Simulation summary

Ag6TcF12 (R-3)
functional: DFT-r2SCAN
calculated Eg: 0.00 eV

Al7Ti8SbN16(100) (P-1)
functional: DFT-r2SCAN
surface energy σ: 1.11 J/m2

Au2In2TeSe3 (C2)
functional: r²SCAN+rVV10
E_form: -0.34 eV per atom

HgCd3O4 (Pmn2_1)
functional: DFT-r2SCAN
remark: the crystal is unstable
reaction energy for O2 evolution: 0.00 eV per molecule

Tb3Al(111) (Pm-3m)
functional: DFT-r2SCAN
surface energy σ: 1.06 J/m2

CeNi2Al3 (P6/mmm)
functional: DFT-r2SCAN
E_form: -0.61 eV per atom

TlIn2GaTe4 (I222)
functional: an optimally tuned hybrid (PBE-based)
tuned short-range Fock exchange fraction α: 24.7 %
spread of the Wannier function used for tuning: 4.08 Å²

Ti2NbPd (P4/mmm)
functional: DFT-r2SCAN
E_form: -0.32 eV per atom

GaAl2N3 (Cm)
functional: DD-RSH-CAM with spin-orbit coupling
calculated Eg^dir − Eg (DD-RSH-CAM): 0.00 eV

Zr15VO32 (P1)
functional: DFT-r2SCAN
E_form: -3.65 eV per atom

Re4As6Se3 (R3m)
functional: r²SCAN+rVV10
total magnetic moment per atom: 0.00 μ_B/atom

NaCrSe2 (R-3m)
functional: DFT-HSE06
calculated direct gap Eg^dir: 2.09 eV